Calculated properties

a-InGaZnO (In:Ga:Zn = 4:1:1), O atom (bonded to 1 In, 1 Ga and 1 Zn; 3.79 Å from the defect) at interstitial H (charge -1; as a hydroxyl; nearest metals Ga at 2.4 Å, In at 2.7 Å, In at 2.7 Å, In at 2.9 Å and In at 3.1 Å) by LAK on r²SCAN geometries (remark: such values missed their lab check; a learned potential made the glass; metals trap two of the electrons, and in HSE06 such forms are almost never as stable as charge +1; includes a lasting rearrangement of the glass) => oxygen-17 quadrupolar coupling C_Q 4.78 MHz
Pt (space group Fm-3m), step along [011] on the (100) surface, unreconstructed, one layer high by RPBE on rescaled PBEsol geometries (remark: not checked against measurements; not converged with the slab's thickness or the k-mesh; the unreconstructed terrace may be unstable against steps; fitted to a few narrow terraces) => step-step repulsion strength A (energy per length A/w² at step spacing w) 625 meV Å